DFT results

Within PET-OMAD-S (machine-learned potential), Zr4Ir3PtGa2Al2 (Imm2) (remark: doubtful: the cell and its end members may not have kept one structure) is found to have an energy of mixing from Zr2Pt2GaAl and Zr2Ir2GaAl in the P-6m2 structure of -10.02 meV/atom.